compound & system & method & remark & electric quadrupole interaction constant C_Q(⁶⁷Zn) [MHz] & quadrupolar asymmetry \\
\hline
a-InGaZnO$_{4}$ (cooling rate 270 K/ps) & Zn atom (bonded to 5 O at 1.97 to 2.28 Å), quenched structure 7, no defects & r²SCAN & such values missed their lab check; a learned potential made the glass & -15.4 & 0.45 \\